Computed values

## Sr2CoPdO5 in Cmc21
HSE06 hybrid DFT results
calculated least direct gap: 1.27 eV

## Sc2Mg2IrIn6 in P4/mmm, no. 123
r2SCAN meta-GGA results
plasma frequency: 4.07 eV
rms Fermi velocity: 6.47 ×10⁵ m/s
resistivity times mean free path: 19.7 ×10⁻¹⁶ Ω m²
lowest plasma frequency: 2.80 eV
highest plasma frequency: 4.58 eV
resistivity times mean free path along best axis: 15.5 ×10⁻¹⁶ Ω m²

## Sc2CoAl4Si2 in I4/mmm, no. 139
r2SCAN meta-GGA results
wavelength (dip in reflectance): 470 nm
reflectance (dip in reflectance): 44 %

## CoPd2Al3 in P4/mmm
r2SCAN meta-GGA results
resistivity times mean free path along worst axis: 30.5 ×10⁻¹⁶ Ω m²